Within r2SCAN, from the optical spectrum, intermetallic ScNbOs<sub>2</sub> (space group Fm-3m, no. 225) (wavelength: 633, thickness: 10) is found to have a free-carrier plasma energy of 3.15 eV.

Within r2SCAN+rVV10, from the optical spectrum, AcOSb (space group P4/nmm, no. 129) is found to have a free-carrier plasma energy of 5.65 eV.

intermetallic MgPd<sub>2</sub>Pb (space group Fm-3m, no. 225) (wavelength: 633, thickness: 10) was studied in PBEsol, from the optical spectrum, where its free-carrier plasma energy equals 6.30 eV.

Within r2SCAN, from the optical spectrum, intermetallic CaMg<sub>2</sub>Au (space group Cmcm, no. 63) is found to have a free-carrier plasma energy of 4.69 eV.

Within PBEsol, from the optical spectrum, Li<sub>2</sub>Y<sub>2</sub>S<sub>3</sub> (lithium yttrium sulfide) (space group R-3m, no. 166) (wavelength: 633, thickness: 10) is found to have a free-carrier plasma energy of 3.27 eV.

Within PBEsol, from the optical spectrum, Pt8Si (space group Cmmm) (wavelength: 633, thickness: 10) is found to have a free-carrier plasma energy of 5.50 eV.

SrCaCu<sub>4</sub>Si<sub>4</sub> (strontium calcium copper silicide) (space group P4/mmm, no. 123) was studied in r2SCAN, from the optical spectrum, where its free-carrier plasma energy equals 5.68 eV.

Within r2SCAN+rVV10, from the optical spectrum, Nb8Pd (space group Fmmm) (wavelength: 633, thickness: 10) is found to have a free-carrier plasma energy of 6.40 eV.

half-Heusler MgPdSb was studied in r2SCAN, from the optical spectrum, where its free-carrier plasma energy equals 6.27 eV.

Mg3Sn (space group I4/mmm) (wavelength: 250, thickness: 10) was studied in PBE, from the optical spectrum, where its free-carrier plasma energy equals 6.10 eV.

Within r2SCAN, from the optical spectrum, intermetallic Mg<sub>3</sub>PdZn<sub>3</sub>Al<sub>2</sub> (space group P-62m, no. 189) is found to have a free-carrier plasma energy of 5.90 eV.

SrPtB (strontium platinum boride) (space group P-6m2, no. 187) (wavelength: 532, thickness: 10) was studied in PBEsol, from the optical spectrum, where its free-carrier plasma energy equals 5.84 eV.

Cu<sub>3</sub>S<sub>8</sub> (copper sulfide) (space group R-3, no. 148) (wavelength: 633, thickness: 200) was studied in PBEsol, from the optical spectrum, where its free-carrier plasma energy equals 4.21 eV.

CaTe<sub>3</sub> (calcium telluride) (space group P4/mmm, no. 123) (wavelength: 633, thickness: 10) was studied in PBEsol, from the optical spectrum, where its free-carrier plasma energy equals 7.61 eV.

TlTaS<sub>2</sub> (thallium tantalum sulfide) (space group P-6m2, no. 187) was studied in r2SCAN, from the optical spectrum, where its free-carrier plasma energy equals 4.16 eV.

Mg2PdSb (space group Fm-3m) (wavelength: 633, thickness: 10) was studied in PBEsol, from the optical spectrum, where its free-carrier plasma energy equals 6.86 eV.

V3GeC (space group Cmcm) was studied in r2SCAN, from the optical spectrum, where its free-carrier plasma energy equals 3.10 eV.

Within r2SCAN, from the optical spectrum, Sr2N (space group R-3m) is found to have a free-carrier plasma energy of 2.62 eV.

Within r2SCAN, from the optical spectrum, AsF<sub>6</sub>Hg<sub>3</sub> (space group Immm, no. 71) is found to have a free-carrier plasma energy of 3.61 eV.

BaPd<sub>2</sub>P<sub>2</sub> (barium palladium phosphide) (space group I4/mmm, no. 139) (wavelength: 633, thickness: 10) was studied in PBEsol, from the optical spectrum, where its free-carrier plasma energy equals 4.70 eV.

KCu<sub>8</sub>Se<sub>8</sub> (potassium copper selenide) (space group Cmmm, no. 65) was studied in r2SCAN+rVV10, from the optical spectrum, where its free-carrier plasma energy equals 3.36 eV.

Within r2SCAN, from the optical spectrum, Li2PdPt (space group R-3m) is found to have a free-carrier plasma energy of 6.46 eV.

Sr2Ti2O5 (space group P4/mmm) was studied in r2SCAN, from the optical spectrum, where its free-carrier plasma energy equals 3.29 eV.

Within r2SCAN+rVV10, from the optical spectrum, Ag<sub>2</sub>SeTe<sub>3</sub> (space group P-3m1, no. 164) is found to have a free-carrier plasma energy of 3.02 eV.

Within r2SCAN, from the optical spectrum, KPtB (potassium platinum boride) (space group P-6m2, no. 187) is found to have a free-carrier plasma energy of 5.70 eV.

Within PBEsol, from the optical spectrum, Pt<sub>4</sub>Cd<sub>3</sub>Ge<sub>5</sub> (platinum cadmium germanide) (space group P-43m, no. 215) (wavelength: 633, thickness: 10) is found to have a free-carrier plasma energy of 5.44 eV.

BaSrNi<sub>4</sub>P<sub>4</sub> (barium strontium nickel phosphide) (space group P4/mmm, no. 123) was studied in r2SCAN, from the optical spectrum, where its free-carrier plasma energy equals 4.82 eV.

Within r2SCAN, from the optical spectrum, ThC2 (space group I4/mmm) is found to have a free-carrier plasma energy of 6.74 eV.

Cs<sub>2</sub>Mg<sub>4</sub>In<sub>2</sub>P<sub>3</sub> (cesium magnesium indium phosphide) (space group I4/mmm, no. 139) was studied in r2SCAN+rVV10, from the optical spectrum, where its free-carrier plasma energy equals 4.00 eV.

Within r2SCAN, from the optical spectrum, RhTe<sub>2</sub> (rhodium telluride) (space group Fm-3m, no. 225) is found to have a free-carrier plasma energy of 5.05 eV.

Within r2SCAN, from the optical spectrum, intermetallic Th<sub>3</sub>Ru (space group C2/m, no. 12) is found to have a free-carrier plasma energy of 3.95 eV.

Within r2SCAN, from the optical spectrum, LiPtSb (lithium platinum antimonide) (space group Pnma, no. 62) is found to have a free-carrier plasma energy of 4.97 eV.